{"formula": "SnGe", "sg": "P63mc", "case": "(10-10) surface, 11.1 Å film, hydrogen-capped", "xc": "DFT-LDA", "film thickness t between the outermost non-hydrogen atom centers [Å]": 8.545, "d_min (non-H atoms only) [Å]": 2.603}